IGZO (P2/m, #10), Vac(Ga) defect, Ga and Zn ordered in rows, charge -2, spin 1/2, about Cs symmetry, nucleus: Ga with 5 O at 1.82 to 2.18 Å, 3.92 Å from the atom with the most spin, mean of 2 alike by PBEsol on HSE06 geometries (remark: this charge is never the stable one; a lower, rearranged state exists; the state is in doubt; the isotropic part lacks core polarization) -> isotropic ⁶⁹Ga hyperfine coupling a -4.51 MHz, axial ⁶⁹Ga hyperfine coupling b (A∥ = a + 2b) 0.40 MHz
double hexagonal close-packed lanthanum, r2SCAN structure by PBEsol + Boltzmann transport with a constant mean free path (remark: the same calculation in r2SCAN missed its lab check; the structure isn't fully relaxed; the lattice has imaginary phonons at 295 K in one or more functionals) -> apparent carrier density from the size of the mean Hall coefficient at 295 K 1.56 ×10²² cm⁻³, Hall mobility at 295 K per nm of mean free path 3.27 cm²/(V s)
interstitial H in amorphous In-Ga-Zn oxide (In:Ga:Zn = 2:1:1), 171-atom sample no. 3 by r2SCAN (remark: a learned potential made the glass; not checked against measurements; the RPA puts such levels lower in energy) -> transition level below conduction band (+1/-1, between each charge's most stable site, counting only the hydride at -1) -1.26 eV, transition level below conduction band (+1/-1, between each charge's most stable site) -1.10 eV
bare W(110) slab, reaction Hf(OiPr)4 → Hf(OiPr)3* + OiPr* (Hf(OiPr)4 = tetraisopropoxohafnium) at a full inhibitor layer of butanethiol (bound by BuSH → C4H9* + S* + ½ H2; 2.7 per nm²), 1.48 nm² cell, gas at 10 Pa by transition-state theory on rev-vdW-DF2//r2SCAN+rVV10 (remark: not checked against measurements; an unconfirmed saddle; its electronic state is in doubt; the inhibitors move aside, over an unknown barrier; with estimated vibrations) -> Arrhenius activation energy of the reaction from the adsorbed state (250 °C) 1.16 eV, log10 of the rate constant of the reaction from the adsorbed state in s⁻¹ (250 °C) -0.9, log10 of the forward rate per site in s⁻¹, ignoring the reverse reaction (250 °C) -9.0
gaseous Al(iBu)3, name: triisobutylaluminium (TIBA) by ωB97M-V//ωB97X-D3(BJ) (remark: the ion is at best metastable) -> Al 3p share of the extra electron's orbital in the relaxed anion 62 %, Al 3s share of the extra electron's orbital in the relaxed anion 13 %, C 2p share of the extra electron's orbital in the relaxed anion 7 %, H 1s share of the extra electron's orbital in the relaxed anion 6 %, share of the extra electron's orbital in the relaxed anion that lies outside the free atoms' occupied shells 9 %, root-mean-square radius of the extra electron's orbital in the relaxed anion 2.4 Å
SiH4 adsorbate on β-phase Si3N4(0001) with 6.0 Cl and 6.0 NH per nm², coverage 0.67 per nm², intact by ωB97M-V//r2SCAN+rVV10 (remark: not checked against measurements) -> adsorption energy (negative if bound) -0.17 eV
a shorted capacitor of tetragonal (P4mm) KNbO3 (001) between Rh-ended RhAl(001) electrodes, 17 cation planes thick, ending in NbO2, CsCl-type RhAl strained to fit the film, abrupt single-domain model by RPBE on r2SCAN+rVV10 geometries (remark: the same calculation in r2SCAN+rVV10 missed its lab check; the electrode is strained by up to 5.6%; sensitive to the k-mesh; carriers spilled into the film in r2SCAN+rVV10, so barriers and fields reflect a pinned band edge, not the interface; includes any change in the interface's bonding) -> change in the electron barrier on polarization switching (pointing away from the electrode minus toward it) 0.34 eV
bilayer of PtSSe (S-Pt-Se from the bottom) on H-MoTe2 in AbA BcA stacking, sites lettered from the bottom, anions in capitals, strained to a common lattice by rev-vdW-DF2 (remark: not checked against measurements) -> electrostatic potential step (vacuum above minus below) 161.5 mV, interlayer shear mode of rigid layers 21.3 cm-1, interlayer breathing mode of rigid layers 28.1 cm-1